{"compound": "sapphire (Al2O3)", "system": "complex formed by a hydrogen interstitial defect and an oxygen vacancy, charge 0, spin 1/2, about C1 symmetry, nucleus: H with 2 Al at 1.65 to 1.81 Å, part of the defect, 2.26 Å from the atom with the most spin", "method": "DD-PBE0 on HSE06 geometries", "remark": "this charge is never the stable one", "isotropic ¹H HFCC a_iso [MHz]": 48.2, "¹H anisotropic hyperfine constant b (A∥ = a + 2b) [MHz]": 20.9, "N↑ − N↓ in the atom's Voronoi cell [electrons]": 0.230}
{"compound": "Si2N2O", "space_group": "Cmc21, No. 36", "system": "complex formed by a hydrogen interstitial defect and boron substituting for silicon, charge +1, spin 1/2, about C1 symmetry, nucleus: H with 1 N at 1.03 Å, part of the defect, 3.07 Å from the atom with the most spin", "method": "DD-PBE0 on HSE06 geometries", "isotropic ¹H HFCC a_iso [MHz]": 0.23, "¹H anisotropic hyperfine constant b (A∥ = a + 2b) [MHz]": 1.99, "N↑ − N↓ in the atom's Voronoi cell [electrons]": 0.000}
{"compound": "Si", "system": "complex formed by a hydrogen interstitial defect and a carbon interstitial defect, charge 0, spin 1/2, about C1 symmetry, nucleus: H with 1 C at 1.10 Å, part of the defect, 2.33 Å from the atom with the most spin", "method": "hybrid DFT (HSE06)", "isotropic ¹H HFCC a_iso [MHz]": -1.24, "¹H anisotropic hyperfine constant b (A∥ = a + 2b) [MHz]": 1.34, "N↑ − N↓ in the atom's Voronoi cell [electrons]": 0.003}
{"compound": "alpha-quartz SiO2", "system": "complex formed by a hydrogen interstitial defect and a fluorine interstitial defect, charge -1, spin 1/2, about C1 symmetry, nucleus: H with 1 Si at 2.18 Å and 3 O at 2.29 to 2.43 Å, part of the defect and with the most spin", "method": "DD-PBE0 on HSE06 geometries", "remark": "this charge is never the stable one", "isotropic ¹H HFCC a_iso [MHz]": 1420, "¹H anisotropic hyperfine constant b (A∥ = a + 2b) [MHz]": 3.23, "N↑ − N↓ in the atom's Voronoi cell [electrons]": 0.827}
{"compound": "3C-SiC", "system": "complex formed by a hydrogen interstitial defect and a silicon vacancy, 3C polytype, charge 0, spin 3/2, about C3v symmetry, nucleus: H with 1 C at 1.10 Å, part of the defect, 2.54 Å from the atom with the most spin", "method": "hybrid DFT (HSE06)", "remark": "a state with opposed spins is lower; not HSE06's ground state", "isotropic ¹H HFCC a_iso [MHz]": 4.04, "¹H anisotropic hyperfine constant b (A∥ = a + 2b) [MHz]": 2.75, "N↑ − N↓ in the atom's Voronoi cell [electrons]": 0.097, "s-projected spin magnetization within the atom's PAW sphere [electrons]": 0.003, "p-orbital spin population in the atom's PAW sphere [electrons]": 0.004}
{"compound": "monoclinic ZrO2", "system": "complex formed by a hydrogen interstitial defect and a hydrogen interstitial defect, charge -1, spin 1/2, about C1 symmetry, nucleus: H with 2 Zr at 1.92 to 2.07 Å and 2 O at 2.17 Å, part of the defect, 3.63 Å from the atom with the most spin", "method": "hybrid DFT (HSE06)", "remark": "this charge is never the stable one", "isotropic ¹H HFCC a_iso [MHz]": -1.03, "¹H anisotropic hyperfine constant b (A∥ = a + 2b) [MHz]": 1.03, "N↑ − N↓ in the atom's Voronoi cell [electrons]": 0.002}